First-principles data

1. Ca2MgPt4Zn3 (P-4m2): r2SCAN field gradient Vzz (Ca) 0.74 ×10²¹ V/m², field gradient's asymmetry (Ca) 0.08, quadrupole coupling size (Ca) 0.727 MHz, highest NQR line (Ca) 0.156 MHz, field gradient Vzz (Mg) 0.27 ×10²¹ V/m², field gradient's asymmetry (Mg) 0.00
2. Sr2Pd3Au4 (Fmmm): r2SCAN mean Bader basin volume (Sr) 17.1 Å³, mean Bader basin volume (Pd) 18.5 Å³, mean Bader basin volume (Au) 23.2 Å³
3. Mn3Zn5 (Cmmm): r2SCAN calculated band gap 0.0 eV
4. Fr2TlGaF6 (Fm-3m): r2SCAN electron effective mass 1.40 m_e
5. CrFe4Pt (F-43m): r2SCAN interband ε2 (0.5 eV) 24, interband ε2 (0.75 eV) 56, interband ε2 (1 eV) 65, interband ε2 (1.25 eV) 39, interband ε2 (1.5 eV) 36, interband ε2 (2 eV) 22
6. BaLaCuRuO6 (I-4): r2SCAN Curie Weiss temperature -158 K
7. Rb2U2HfSe6 (C2/m): r2SCAN+rVV10 distance to the next valence band of its spin 0.00 eV
8. Li2Ba2TeO6 (R-3m): r2SCAN quadrupole coupling size (Ba) 41.3 MHz, highest NQR line (Ba) 20.6 MHz, field gradient Vzz (Te) -0.034 ×10²¹ V/m², field gradient's asymmetry (Te) 0.00, field gradient Vzz (O) 10.0 ×10²¹ V/m², field gradient's asymmetry (O) 0.04